Computed values

According to DFT (r2SCAN), an O atom (bonded to 1 In, 1 Ga and 1 Zn; 3.32 Å from the defect) at an O vacancy (charge 0; the missing O was bonded to 1 In and 3 Zn; nearest metals Zn at 1.7 Å, Zn at 1.9 Å, In at 2.0 Å, Zn at 2.5 Å and Ga at 3.5 Å) in amorphous InGaZnO4 (remark: not checked against measurements; a learned potential made the glass; it may ionize in a larger cell; with the core hole its sign may differ) has an initial-state ΔBE(O 1s) vs. the O mean in the defect-free film of -0.22 eV and an initial-state contribution to the O 1s binding energy shift, referenced to the same atom with no defect present of 0.02 eV.